Calculated properties

trigonal TaMo₃Be₈ (space group P3m1, #156)
functional: DFT (r2SCAN)
density: 7.04 g/cm^3
formation energy with respect to competing phases: -6 meV atom⁻¹
cohesive energy: 4.93 eV per atom
density of states at the Fermi level: 0.29 per eV per atom

Ba2ScHO3 (space group I4mm)
functional: r2SCAN+rVV10
cell volume per atom: 16.5 Å³ per atom